Formula & Symmetry & System & Method & Remark & Result \\
\hline
w-AlN & - & Na dopant on an Al site, charge +2, spin 1, about C3v symmetry, nucleus: Al with 4 N at 1.89 Å, 6.08 Å from the atom with the most spin & HSE06 & the ground state is unsure; may be spin-contaminated; the isotropic part lacks core polarization & a_iso(²⁷Al) -4.90 MHz; b(²⁷Al) = (A∥ − A_iso)/2 -0.13 MHz \\
ordered Hf0.5Zr0.5O2 & Pc & defect pair of an Al dopant on a Zr site and a F dopant on an O site, ordered alloy, lowest-energy configuration for each charge state & DD-r2SCAN & the supercell may bias an open shell's anisotropy; not checked against measurements & minimum principal component of the elastic dipole tensor, charge state -1, Fermi level at the valence band maximum (positive for expansion) -5.2 eV; P2 (principal elastic dipole components ordered P1 ≤ P2 ≤ P3, positive = expansive), q = -1, EF = E_VBM -0.2 eV; maximum eigenvalue of the elastic dipole tensor Pij for q = -1 and EF = E_VBM (positive = expansive) 5.3 eV \\
β-Si3N4(0001) with 6.0 NH2 and 6.0 NH per nm² & - & band of the antisymmetric N-H stretch of weakly hydrogen-bonded NH2 bonded to Hf and Si (mixed with the N-H stretch of weakly hydrogen-bonded NH bonded to two Si; one mode per cell) at the reacting site after the step N-H* + Hf(NMe2)4 → N-Hf(NMe2)3* + HNMe2, 1.5 nm² cell & r2SCAN+rVV10 & such values missed their lab check in r2SCAN+rVV10; the product may have lower forms; rough for a hydrogen-bonded group & fundamental frequency in the Morse oscillator model 3369 cm⁻¹ \\
dissociation of adsorbed Si3H8 into adsorbed SiH3SiH2 and SiH3 on the Ni/Si-terminated NiSi(111) surface bearing 6.9 Cl atoms per nm² & - & supercell area of 1.16 nm² & rev-vdW-DF2 & this method missed its lab check on clean surfaces' barriers & reverse activation energy relative to the separately adsorbed products 2.63 eV; ETS − E(gas-phase reactant) 1.37 eV \\
H2O* → OH* + H* on Ru(0001) already carrying 6.9 × 10¹⁴ CH3/cm² & - & supercell area of 1.02 nm² & RPBE//rev-vdW-DF2 & the reactant is unbound in this method, so this means little & intrinsic activation energy of the surface step, from the adsorbed reactant 0.64 eV \\
Ti3SiC2 & P63/mmc & Pt on C's site & optB86b-vdW on r2SCAN geometries & not checked against measurements & solution energy of Pt relative to bulk Pt and diamond 4.49 eV \\
vapor-phase conversion of Al(CH3)2Cl and BBr3 into Al(CH3)BrCl and BBr2CH3 by exchange of ligands & - & - & r2SCAN-D4//ωB97X-D3(BJ) & not checked against measurements & reaction enthalpy ΔHr (298 K) -106.3 kJ mol⁻¹ \\
Zr-substituted GaN (P63mc, Ga-site dopant fraction 6.25%, dopant concentration 2.7×10²¹ cm⁻³) & - & periodically doped with neutral impurities, r2SCAN cell parameters from before doping, excluding SOC & r2SCAN & the same calculation in HSE06 missed its lab check; dopant states pin the Fermi level, so the carrier count is an estimate & c-axis optical effective mass of the undoped host at the same electron density in the rigid-band approximation 0.488 mₑ; free-carrier optical mass for light polarized perpendicular to c (rigid-band host, equal electron concentration) 0.548 mₑ \\
Si–O bond cleavage in SiF3-OSn(OH)3 (tin silicate cluster model) by OH⁻ in aqueous solution & - & associative pathway, 3 additional explicit waters, etchant concentration 1 mol/L & ωB97M-V/C-PCM//B3LYP-D4 & this method missed its lab check; the metal has fewer neighbors than in many solids, so may react far more easily than its film; the metal may hold too few waters; forms with a further bridge, which can be much lower, were left out & largest free energy barrier at 25 °C measured from the reactants or any preceding minimum 40.0 kJ mol⁻¹; log10(k_Eyring/s⁻¹) per bond at 25 °C with 1 mol/L etchant 5.8 \\
Ar impurity at the bcc-Mo Σ13(510)[001] STGB & - & solute coverage of one atom per 0.76 nm² & r2SCAN & only its sign was checked against measurements & change in ideal work of separation per segregant atom, Rice-Wang thermodynamic model, segregant at its most favourable site on either fracture surface (negative if embrittling) -6.11 eV; ΔW_sep per unit area with the solute on its preferred fracture surface, at the most stable site -1.29 J m⁻² \\
non-crystalline In-Ga oxide of metal composition In:Ga = 2:1 & - & O atom (neighbours Ga at 1.95 Å (which has 4 O), In at 2.23 Å (6 O), In at 2.24 Å (5 O), In at 2.35 Å (6 O); 2.42 Å from the defect) at an O vacancy (charge 0; the missing O was bonded to 2 In and 1 Ga; nearest metals In at 1.9 Å, In at 2.1 Å, Ga at 2.2 Å, In at 3.6 Å and In at 3.6 Å), broadened by 1 eV, energy scale aligned to the experimental peak of ZnO & r2SCAN with a full core hole & not checked against measurements; a learned potential made the glass; it may ionize in a larger cell & cross section at the 1st of 3 maxima in the O K-edge NEXAFS spectrum 1.33 Mb; X-ray absorption cross-section σ at the 2nd of 3 O K-edge peaks 0.78 Mb; σ_abs at the 3rd of 3 O K-edge peaks 0.38 Mb \\
RuTi & Pm-3m & La migration by the vacancy mechanism, on Ti's site, paired with a vacancy of Ti, rich limits set by the pure elements or spontaneous vacancies, ignoring other compounds & RPBE on r2SCAN geometries & the same calculation in r2SCAN missed its lab check; an upper bound; diffusion in real samples may be far faster & diffusion activation energy at the equilibrium vacancy concentration under Ru-rich conditions 3.91 eV; diffusion activation energy at the equilibrium vacancy concentration under Ti-rich conditions 5.40 eV \\
amorphous phase of In-Ga-Zn-O with 1:3:6 cation stoichiometry & - & O atom (neighbours Ga at 1.90 Å (which has 5 O), Zn at 1.91 Å (3 O), Zn at 2.08 Å (5 O), In at 2.63 Å (7 O); 2.97 Å from the defect) at interstitial H (charge -1; as H on metal; nearest metals Zn at 1.6 Å, Zn at 1.8 Å, Ga at 2.5 Å, Zn at 3.1 Å and In at 3.2 Å) & r2SCAN ΔSCF & not checked against measurements; a learned potential made the glass; usually not the lowest form at this charge; without the cell's charged background, about 0.2 eV higher per unit of positive charge & EB(O 1s) − ⟨EB(O 1s, defect-free film)⟩ -0.77 eV \\
polar orthorhombic (Pca21) Hf0.5Zr0.5O2 with Sr on 3.12% of the cation sites and compensating vacancies on 1.56% of the O sites & - & epitaxially strained to the (111) plane of the polar phase at +2% biaxial strain, in its own lowest-energy orientation, single Zr16Hf15SrO63 SQS & r2SCAN+rVV10 & - & V/N_cation 34.53 Å3; mean biaxial stress (tension positive) 6.3 GPa \\
gaseous PH2(vinyl) & - & name: vinylphosphine & binary-encounter-Bethe (BEB) theory on G0W0 levels//ωB97X-D3(BJ) & not checked against measurements & kiz (Maxwellian, Te = 2 eV) 3e-16 m³/s; kiz (Maxwellian, Te = 3 eV) 2.4e-15 m³/s; kiz (Maxwellian, Te = 5 eV) 1.5e-14 m³/s; kiz (Maxwellian, Te = 10 eV) 7.4e-14 m³/s \\
wurtzite GaN & P63mc & defect pair of a Sc dopant on a Ga site and a F interstitial, net spin moment: 1 μB for charge 0, 0 μB for charge -1 & DD-r2SCAN & one charge is never the lowest (negative U); from an extrapolated curve; such values missed their lab check & Franck–Condon relaxation energy in charge state 0 after a vertical transition from charge state -1 1.12 eV; electron–phonon coupling strength (Huang–Rhys factor) in charge state 0, from the geometry of charge state -1 48 \\
reaction Ir(cod)(Cp)* → Ir(cyclo[CCH2CH2CHCHCH2CH2CH])(Cp)* + H* on Ir(111) precovered with 1.2 (Cp) per nm² & - & 1.61 nm² cell, cod: 1,5-cyclooctadiene & optB88-vdW//rev-vdW-DF2 & the same calculation in rev-vdW-DF2 missed its lab check on clean surfaces' barriers; it binds differently on the clean surface & ETS(covered) − ETS(clean), both relative to the gas phase 0.22 eV \\
α-Al2O3 & - & Ni interstitial, charge +3, spin 1/2, about Ci symmetry, nucleus: Al with 6 O at 1.82 to 2.06 Å, 3.72 Å from the atom with the most spin, mean of 2 alike & HSE06 & the isotropic part lacks core polarization & a_iso(²⁷Al) 2.65 MHz; b(²⁷Al) = (A∥ − A_iso)/2 0.93 MHz \\
H-terminated Si(100)-(2×1) (one H per dimer atom) & - & etch step (*Si)2(*SiH)Si• + HBr(g) → (*Si)2(*SiH)SiBr + H(g) (the dangling bond taking Br from HBr), cell area 1.18 nm² & r2SCAN+rVV10 & this method missed its lab check on barriers; semilocal DFT tends to lower or remove radicals' barriers & activation energy from the adsorbed state 0.54 eV; E(TS) − E(separated reactants) 0.24 eV; activation energy of the reverse reaction starting from the adsorbed products 0.04 eV; overall energy barrier (largest increase from any state to a subsequent one, including desorption) 0.54 eV \\
amorphous phase of In-Ga-Zn-O with 2:1:3 cation stoichiometry & - & O atom (bonded to 2 In and 2 Zn; 2.33 Å from the defect) at an O vacancy holding one H (charge -1; as H on metal; the missing O was bonded to 2 In and 2 Zn; nearest metals Zn at 1.7 Å, In at 1.8 Å, Zn at 2.0 Å, In at 2.4 Å and In at 3.5 Å) & r2SCAN & not checked against measurements; a learned potential made the glass; it may ionize in a larger cell; metals trap two of the electrons, and in HSE06 such forms are almost never as stable as charge +1; without the cell's charged background, about 0.2 eV higher per unit of positive charge; with the core hole its sign may differ & ΔEB(O 1s, initial state) with respect to the pristine-film O average 0.20 eV; ΔEB(O 1s, initial state) with respect to the same site in the defect-free cell 0.24 eV \\
rhombohedral InGaZnO4 (R3m) with P substituting for 11.1% of the In (1.4×10²¹ dopants per cm³) & - & host crystal with unmixed Ga and Zn layers at its undoped r2SCAN lattice constants, regularly spaced neutral dopants on sites with mirror symmetry only, without spin-orbit effects & r2SCAN & not checked against measurements; another form is close in energy, and other methods may prefer it; one dopant per cell can't show mixed charge states & no. of free carriers per dopant (host conduction or valence band) 0.00 \\
baddeleyite (ZrO2) & - & defect pair of a N dopant on an O site and a Sc dopant on a Zr site, most stable geometry for each charge state & r2SCAN & the spin is unsure; not checked against measurements & (2+/+) CTL above the VBM 0.95 eV; linear pressure coefficient of ε(+2/+1) − E_VBM 9 meV/GPa; linear pressure coefficient of E_CBM − ε(+2/+1) -8 meV/GPa \\
RhAl & Pm-3m & Y dopant on an Al site, rich limits from the elemental reference phases or the onset of spontaneous vacancy formation, neglecting secondary compound phases & PBEsol on r2SCAN geometries & not checked against measurements & solution energy of Y under Rh-rich conditions, relative to bulk Y -0.67 eV; solution energy of Y under Al-rich conditions, relative to bulk Y 1.27 eV \\
C interstitial near the nitrided SiO2/4H-SiC interface on the polar faces & - & 0.6 Å into the amorphous SiO2 from interface 2, the C face, (000-1), of 4H-SiC against nitrided SiO2, bonded to 1 N + 1 O + 1 Si at charge +2, bonded to 1 N + 1 O + 2 Si at charge -2 & TASK & one site in one model; includes a wider rearrangement of the stack; the same calculation in HSE06 missed its lab check & 0/-1 CTL referenced to the 4H-SiC VBM 2.73 eV \\